{"formula": "the gas-phase protolysis WCl5 + N2H4 → W(NH2NH)Cl4 + HCl", "xc": "ωB97X-D3(BJ)", "r_W–N (new bond in product 1) [Å]": 1.98, "MBO of the newly formed W–N bond in product 1": 1.58, "q_Hirshfeld(W) in product 1 [e]": 0.51, "d(H–Cl) of the new bond in the second product [Å]": 1.28, "Mayer bond order of the new H-Cl bond in the second product": 0.99}
{"formula": "gaseous W(NO)⁺", "case": "quintet, cation of: nitrosyltungsten", "xc": "ωB97X-D3(BJ)", "remark": "a ground state's spin is unsure", "interatomic distance d(W-N) [Å]": 1.810}